HfO4V (C2/m, #12) by r²SCAN+U → hole effective mass along b 2.6 m_0, hole effective mass along a 3.8 m_0
NaO8Pa2U (F222, #22) by r2SCAN meta-GGA → hole effective mass along b 12 m_0, hole effective mass along a 22 m_0
CdCl4In2 (Pbam, #55) by r²SCAN+rVV10 → mh* (∥ c) 0.34 m_0, hole effective mass along a 0.39 m_0, hole effective mass along b 0.62 m_0
GaPSe4 (P222, #16) by r²SCAN+rVV10 → hole effective mass along b 0.99 m_0, mh* (∥ c) 1.5 m_0, hole effective mass along a 2.4 m_0
C6H5O3N (P21/m) by r²SCAN+rVV10 → hole effective mass along b 2.1 m_0, mh at 4° to the (100) plane normal 2.9 m_0, hole mass 4° off the c-axis 6.2 m_0
K2Ce2SnSe6 (C2/m) by r²SCAN+rVV10 → hole effective mass along a 3.4 m_0, hole effective mass along b 4.3 m_0
AgCrSnSe4 (Imma) by r2SCAN meta-GGA → mh* (∥ c) 0.66 m_0, hole effective mass along a 0.77 m_0, hole effective mass along b 1.4 m_0
AuLaOS (P21, #4) by r2SCAN meta-GGA → hole effective mass along b 1.4 m_0, hole effective mass at 5 degrees from the crystallographic a direction 1.6 m_0, m* of holes at 5° from the normal to (001) 9.3 m_0
AuCl4In (I-4, #82) by r²SCAN+rVV10 → in-plane (ab) hole effective mass 4.1 m_0, mh* (∥ c) 42 m_0
O8PmRbSe2 (P-3, #147) by r2SCAN meta-GGA → in-plane (ab) hole effective mass 7.4 m_0, mh* (∥ c) 7.4 m_0
Rb2PdI2Br4 (I4/mmm) by r²SCAN+rVV10 → in-plane (ab) hole effective mass 1.1 m_0, mh* (∥ c) 0.98 m_0
N3NaTi2 (Cmcm, #63) by r2SCAN meta-GGA → hole effective mass along b 0.088 m_0, mh* (∥ c) 0.21 m_0, hole effective mass along a 8.5 m_0
cerium(IV) silicate (I41/amd, #141) by r2SCAN meta-GGA → in-plane (ab) hole effective mass 1.7 m_0, mh* (∥ c) 4.3 m_0
CoF6LiNi (P42nm, #102) by r²SCAN+U → in-plane (ab) hole effective mass 9.6 m_0, mh* (∥ c) 10 m_0
Ga2Br2Cl (P-1) by r²SCAN+rVV10 → effective mass of holes in a direction inclined at 5° to [10−1] 0.35 m_0, effective mass of holes in a direction inclined at 14° to [1−11] 1.3 m_0, hole effective mass at 12° from the b axis 2.9 m_0
KLi6O6W (R-3m, #166) by r²SCAN+U → in-plane (ab) hole effective mass 13 m_0, mh* (∥ c) 23 m_0
Br6LiNaPb2 (R3, #146) by r²SCAN+rVV10 → in-plane (ab) hole effective mass 1.2 m_0, mh* (∥ c) 1.6 m_0
Ba2O6WY (C2/m, #12) by r²SCAN+U → hole effective mass along b 2.9 m_0, hole effective mass at 18 degrees from the crystallographic a direction 3.2 m_0, m* of holes at 18° from the normal to (001) 22 m_0
O3PSTl3 (P63, #173) by r²SCAN+rVV10 → in-plane (ab) hole effective mass 1.5 m_0, mh* (∥ c) 1.6 m_0
FeMgO4Si olivine by r²SCAN+U → hole effective mass along a 35 m_0, mh* (∥ c) 43 m_0, hole effective mass along b 45 m_0
CsIrK2O2 (Pnnm, #58) by r²SCAN+rVV10 → hole effective mass along b 17 m_0
FeKO3Yb (Cmcm, #63) by r²SCAN+U → mh* (∥ c) 4.5 m_0, hole effective mass along a 12 m_0, hole effective mass along b 23 m_0
AgS2Sc (R-3m, #166) by r2SCAN meta-GGA → in-plane (ab) hole effective mass 0.57 m_0, mh* (∥ c) 0.55 m_0
PbIBr (P3m1) by r²SCAN+rVV10 → in-plane (ab) hole effective mass 1.3 m_0, mh* (∥ c) 1.0 m_0